DFT results

Calculations on BaMg2P2O8 [P-3] (-1% biaxial strain in the (0001) plane) with rSCAN yield a calculated band gap of 5.5 eV.
Calculations on Zn4InAlO7 [P63/mmc] (-2.4% uniaxial strain along [1-100]) with PBEsol yield a hole mass (harmonic mean over directions) of 1.242 m_e, an energy relative to the unstrained cell of 3.273 meV/atom and a uniaxial stress, positive in tension of -3.280 GPa.
Calculations on NpPd2Si2 [I4/mmm] with PBEsol+SOC (remark: doubtful: the average over energy may be far from the value at the Fermi level itself, and can even change the other way) yield a density of states within about 0.4 eV of the Fermi level of 1.382 states/eV per atom.
With MACE-MPA-0 (machine-learned potential), we obtain for Ca4NiSe5 [R-3m] an elastic constant C44 of 31.63 GPa, a Poisson's ratio (Hill average) of 0.314, a longitudinal speed of sound in a polycrystal of 4.332 km/s, a transverse speed of sound in a polycrystal of 2.255 km/s and an elastic Debye temperature of 259.8 K.
Calculations on ordered MnRu2Sb0.25As0.75 [Pm-3m] (-2.25% uniaxial strain along [001], other dimensions held) with BEEF-vdW yield a density of states within about 0.4 eV of the Fermi level of 0.597 states/eV per atom, a spin polarisation near the Fermi level of 81.97 %, a largest spin moment on one atom of 3.470 μB, an energy relative to the unstrained cell of 7.332 meV/atom and a uniaxial stress, positive in tension of -7.441 GPa.
With PBEsol+DMFT, we obtain for β-NiC2O4 a largest lasting moment of a d shell in the paramagnet of 1.877 μB and a largest instantaneous moment of a d shell of 1.911 μB.
Calculations on Sn6Se5Te [P-3m1] with TASK (remark: doubtful: the gap is so narrow that the bands may be crossed or inverted) yield a calculated band gap of 0.1 eV.
With PBEsol, we obtain for IrSn4 [Ccce] (-2.4% biaxial strain in the (010) plane) an energy relative to the unstrained cell of 14.45 meV/atom and a mean in-plane stress, positive in tension of -4.365 GPa.